crystal, space group, system, method, remark, energy relative to the P3m1 structure [meV/atom]
hexagonal LiAlO2, P63/mmc, -, rigid-ion Morse (force field), -, -29.67
TlSe-type In0.5Ga0.5Te, -, -, SCAN, doubtful: it includes the strain energy of another functional's geometry, 80.42
hexagonal SiC, P63/mmc, -, non-SCC DFTB (tight binding), -, 1118
wurtzite GeC, P63mc, wurtzite input cell, r2SCAN meta-GGA, -, 3.93
CuPt-ordered InP0.5As0.5, -, -, DFT (PBEsol), -, -6.41
cubic FePd, Pm-3m, -, MEAM (force field), not the ground state, 160.9
AgSn, R-3m, -, r²SCAN+D3(BJ), doubtful: it includes the strain energy of another functional's geometry, -60.94
hexagonal ordered Si0.5Ge0.5, P63/mmc, -, SCAN, doubtful: it includes the strain energy of another functional's geometry, 403.4
delafossite CuAlO2, R-3m, -, r2SCAN meta-GGA, -, -486.3
Ga2AsBi, P-4m2, -, DFT (PBE), doubtful: it includes the strain energy of another functional's geometry, -20.96
CoPd, Pm-3m, -, DFT (PBEsol), doubtful: it includes the strain energy of another functional's geometry, 136.5
4H-ZnS, -, -, Stillinger-Weber (force field), -, 0.00
cubic ReRu, Pm-3m, -, optB86b-vdW, doubtful: it includes the strain energy of another functional's geometry, 629.7
tetragonal ordered ZnS0.5Se0.5, P-4m2, -, DFT (PBEsol), -, -5.73
cubic RuCo, Pm-3m, -, PW91, doubtful: it includes the strain energy of another functional's geometry, 215.2
rhombohedral NaSbTe2, R-3m, -, PBE+D3(BJ), -, -202.5
CdHgSe2, R3m, -, DFT (PBE), -, -3.37
hexagonal ordered Sn0.5Ge0.5, P63/mmc, -, DFT-LDA, doubtful: it includes the strain energy of another functional's geometry, 79.00
rhombohedral ordered CdSe0.5Te0.5, R3m, -, r2SCAN meta-GGA, -, -1.30
tetragonal ordered Cd0.5Zn0.5S, P-4m2, -, DFT (PBEsol), -, -16.18
orthorhombic perovskite LaScO3, -, -, MACE-MPA-0 (machine-learned potential), -, -201.4
cubic ordered Mg0.75Zn0.25O, Pm-3m, -, revTPSS, doubtful: it includes the strain energy of another functional's geometry, -108.0
tetragonal ordered In0.5Al0.5N, I-42d, -, DFT (PBEsol), -, -86.99
hexagonal TaC, P63mc, relaxed from P63mc polymorph 2, PET-OMAD-S (machine-learned potential), -, 0.61